Calculated properties

With r2SCAN meta-GGA, we obtain for Ni₂PdPt₆ (P3̄1m, No. 162) a largest local moment of 1.24 Bohr magnetons, a saturation magnetic polarisation Js of 0.00 T, a modulus of the electron spin polarization P(EF) of 0.00 % and a magnetic energy difference ΔE = E_other − EFM (lowest-energy other order) of -22 meV per magnetic atom.

Calculations on NbTe (niobium monotelluride) (P6₃/m, No. 176) with r2SCAN meta-GGA yield a largest local moment of 0.65 Bohr magnetons, a saturation magnetic polarisation Js of 0.00 T, a modulus of the electron spin polarization P(EF) of 0.00 % and a magnetic energy difference ΔE = E_other − EFM (lowest-energy other order) of -22 meV per magnetic atom.

Calculations on FeNi8Cu6 (P-3m1) with r2SCAN meta-GGA (remark: the magnetic order is undecided) yield a largest local moment of 2.90 Bohr magnetons, a saturation magnetic polarisation Js of 0.00 T, a modulus of the electron spin polarization P(EF) of 0.00 % and a magnetic energy difference ΔE = E_other − EFM (lowest-energy other order) of 0.0 meV per magnetic atom.

Calculations on BaAgF6 (R-3m) with r2SCAN meta-GGA (remark: the magnetic order is undecided) yield a largest local moment of 0.46 Bohr magnetons, a saturation magnetic polarisation Js of 0.10 T, a modulus of the electron spin polarization P(EF) of 100 % and a magnetic energy difference ΔE = E_other − EFM (lowest-energy other order) of 1 meV per magnetic atom.

Calculations on TcFe2Pd5 (I4/mmm) with r2SCAN meta-GGA yield a largest local moment of 3.48 Bohr magnetons, a saturation magnetic polarisation Js of 0.00 T, a modulus of the electron spin polarization P(EF) of 0.00 % and a magnetic energy difference ΔE = E_other − EFM (lowest-energy other order) of -43 meV per magnetic atom.

Calculations on Sr₂CuPaO₆ (P2₁/c, No. 14) with r2SCAN meta-GGA yield a largest local moment of 0.98 Bohr magnetons, a saturation magnetic polarisation Js of 0.00 T and a magnetic energy difference ΔE = E_other − EFM (lowest-energy other order) of -39 meV per magnetic atom.

With r2SCAN+rVV10, we obtain for RbNaBa₅Sc₄Sn₄ (I4mm, No. 107) (remark: the magnetic order is undecided) a largest local moment of 0.42 Bohr magnetons, a saturation magnetic polarisation Js of 0.00 T, a modulus of the electron spin polarization P(EF) of 0.00 % and a magnetic energy difference ΔE = E_other − EFM (lowest-energy other order) of -2 meV per magnetic atom.

Calculations on Li2Co3Al4 (I4/mmm) with r2SCAN meta-GGA yield a largest local moment of 0.71 Bohr magnetons, a saturation magnetic polarisation Js of 0.00 T, a modulus of the electron spin polarization P(EF) of 0.00 % and a magnetic energy difference ΔE = E_other − EFM (lowest-energy other order) of -8 meV per magnetic atom.